{"formula": "cubic SrPt₄In", "sg": "F-43m", "case": "Al_{In} center, site fraction 1/4", "xc": "LAK", "mean density of states in a window of roughly ±0.4 eV centred on EF [states/eV per atom]": 0.416}
{"formula": "Ca2LaCu", "sg": "P4mm", "case": "neutral Cu-on-La antisite, 32-atom cell", "xc": "DFT-LDA", "mean density of states in a window of roughly ±0.4 eV centred on EF [states/eV per atom]": 1.055}
{"formula": "tetragonal Cu₇GaSi₂", "sg": "I4/mmm", "xc": "r²SCAN+SOC", "mean density of states in a window of roughly ±0.4 eV centred on EF [states/eV per atom]": 0.295}
{"formula": "cubic RhCu₇", "sg": "Fm-3m", "case": "neutral Rh_{Cu} center (next to 10 Cu and 2 Rh), 32-atom simulation cell", "xc": "r²SCAN+SOC", "mean density of states in a window of roughly ±0.4 eV centred on EF [states/eV per atom]": 0.475}
{"formula": "tetragonal YTi₂Rh₂", "sg": "I4/mmm", "case": "neutral V_{Rh} center, 25-atom simulation cell", "xc": "r²SCAN+D3(BJ)+SOC", "mean density of states in a window of roughly ±0.4 eV centred on EF [states/eV per atom]": 0.995}
{"formula": "tetragonal HfCoGe", "sg": "P4/nmm", "case": "Ga_{Ge} center, site fraction 1/8", "xc": "SCAN", "mean density of states in a window of roughly ±0.4 eV centred on EF [states/eV per atom]": 0.595}
{"formula": "tetragonal AuInSn", "sg": "P4₂/mmc", "case": "Al_{Sn} center, site fraction 1/8", "xc": "HSE12s", "mean density of states in a window of roughly ±0.4 eV centred on EF [states/eV per atom]": 0.319}
{"formula": "orthorhombic Ba₅Ca", "sg": "Amm2", "xc": "r2SCAN meta-GGA", "mean density of states in a window of roughly ±0.4 eV centred on EF [states/eV per atom]": 1.631}